Q: What does GFN1-xTB (tight binding) give for ordered In0.75Al0.25N in Pm ((100) in-plane biaxial strain of +1.5%, no out-of-plane cell relaxation)?
A: The strain-induced change in total energy is 4.094 meV/atom and the half-trace of the in-plane stress tensor (compression negative) is 2.634 GPa.

Q: What does rigid-ion Morse (force field) give for andalusite (Al2SiO5) (-2.25% (001) biaxial strain)?
A: The strain-induced change in total energy is 8.574 meV/atom and the half-trace of the in-plane stress tensor (compression negative) is -5.890 GPa.